[rev-vdW-DF2] clean Ru(0001) surface, band of the symmetric C-H stretch of CH3 bonded to N (one mode per cell) at the reacting site after the step NMe2* → NMe* + CH3* (earlier: NMe2 is adsorbed alone), 1.0 nm² per periodic cell (remark: such values missed their lab check in r2SCAN+rVV10; the product may have lower forms): vibrational frequency in the harmonic approximation = 2900 cm⁻¹
[r²SCAN+rVV10] LaF3(0001), ligand transfer F* + CCl4 → Cl* + CFCl3, which hands Cl to a top La atom (originally bonded to 9 F), 1.33 nm² cell (remark: not checked against measurements): reactant adsorption energy before reaction (negative means binding) = -0.56 eV
[PBEsol ΔSCF on r²SCAN geometries] HfSiO4 (space group I41/amd), F on O's site next to a vacancy of Hf, charge -3, atom: F with 1 Si at 1.62 Å and 1 Hf at 2.40 Å, part of the defect (remark: such values missed their lab check, which had only other elements): F 1s binding energy minus that of fluorine substituting for oxygen in charge state +1 = -2.10 eV
[HSE06 on r²SCAN+rVV10 geometries] antipolar orthorhombic (Pbca) ZrO2 doped with 6.25 cat.% Lu, charge-compensated by oxygen vacancies on 1.56% of the O sites, on a (111) polar-phase template at 0% epitaxial strain, in its own energetically favored orientation, one Zr30Lu2O63 quasirandom configuration (remark: not checked against measurements): energy relative to the polar o-phase (Pca2_1) film = -3.5 meV per formula unit
[r²SCAN+rVV10//rev-vdW-DF2] MoO2Br2* → MoO2Br* + Br* on tetragonal MoSi2(112), Si-terminated, 4.0 N(CH3)2 nm⁻² precoverage, slab cell with a surface area of 1.24 nm² (remark: the same calculation in rev-vdW-DF2 missed its lab check on clean surfaces' barriers; the saddle has no imaginary mode on a rigid slab; the surface itself rearranges; any barrier to entering the layer is left out): transition-state energy referenced to the vapor-phase reactant = -2.85 eV
[PBEsol ΔSCF on HSE06 geometries] amorphous Al2O3 on the (-201) surface of β-Ga2O3, O atom (bonded to 3 Ga at 1.86 to 1.95 Å; 2.5 Å from the defect's centre; 6.0 Å into the β-Ga2O3 from the other interface) at an O vacancy (charge 0; 6.0 Å into the β-Ga2O3 from the interface) in a stack (remark: atoms' shifts narrowly missed their lab check; one small model of the interface; the glass has partly ordered): core-level O 1s binding-energy shift relative to the mean line inside the β-Ga2O3 without the defect = 0.08 eV, initial-state part of the O 1s shift (relative to the mean line inside the β-Ga2O3 without the defect) = 0.15 eV, final-state (screening) part of the O 1s shift (relative to the mean line inside the β-Ga2O3 without the defect) = -0.07 eV
[r²SCAN] NbC (space group Fm-3m, No. 225), one Cl atom captured by the Nb monovacancy (remark: not checked against measurements; the small cell strains the interstitial, raising its energy): log10 of the vacancy-to-host-atom ratio at which half of the chlorine is trapped at 100 °C = -68.5, log10 of the vacancy-to-host-atom ratio at which half of the chlorine is trapped at 400 °C = -38.0, log10 of the vacancy-to-host-atom ratio at which half of the chlorine is trapped at 800 °C = -23.8
[LC-ωPBE-D3(BJ)/SMD//B3LYP-D4] breaking of the Si-O bond in a cluster model of SiGe, SiH2(GeH3)-OH, by HF with H3O⁺ participation in the aqueous phase, 1 M pre-complexed etchant, +3 explicit H2O, associative route (remark: this method missed its lab check; no saddle was found, so a constrained structure stands in for it): Gibbs free energy of TS2 (Si–O bond cleavage) relative to the separated reactants at 25 °C = 14.9 kJ mol⁻¹
[r²SCAN ΔSCF on r²SCAN+rVV10 geometries] α-cristobalite SiO2(101) with 4.9 single silanols per nm², C atom (in C3H9O4Si; bonded to 3 H and C) of the adsorbed product of the step O-SiHMe(OEt)* + O3 → O-SiMe(OEt)(OOOH)* (earlier: SiHMe(OEt)2 binds at O-H and loses OEt as EtOH), coverage 0.61 per nm² (remark: not checked against measurements; the product may have lower forms): core-level C 1s binding-energy shift (relative to C bonded to 3 H and C in gaseous SiHMe(OEt)2) = -0.11 eV, initial-state part of the C 1s shift (relative to C bonded to 3 H and C in gaseous SiHMe(OEt)2) = 0.55 eV, final-state (screening) part of the C 1s shift (relative to C bonded to 3 H and C in gaseous SiHMe(OEt)2) = -0.66 eV
[r²SCAN] wurtzite GaN (space group P63mc), B on Ga's site next to interstitial Be, charge 0: N Bader charge averaged over 2 atoms located 3.7 Å from the center of the defect = -1.61 e, Bader atomic charge at a single N site (distance to defect centre: 3.9 Å) = -1.62 e
[LAK on r²SCAN geometries] a-In–Ga–Zn–O with cation ratio In:Ga:Zn = 1:1:2, O atom (bonded to 2 In and 2 Zn; 2.94 Å from the defect) at interstitial H (charge -1; as H on metal; nearest metals Zn at 1.6 Å, Ga at 1.7 Å, Ga at 3.5 Å, In at 3.5 Å and In at 3.6 Å) (remark: such values missed their lab check; a learned potential made the glass; usually not the lowest form at this charge): C_Q (e²qQ/h) of ¹⁷O = 1.43 MHz
[r²SCAN on HSE06 geometries] wurtzite AlN, H–Be defect pair (H_i–Be_Al), charge -1, spin 1/2, about Cs symmetry, nucleus: Al with 4 N at 1.90 to 1.92 Å and 1 H at 2.05 Å, 2.05 Å from the atom with the most spin (remark: this charge is never the stable one): spin density integrated over the atom's Voronoi cell = 0.005 electrons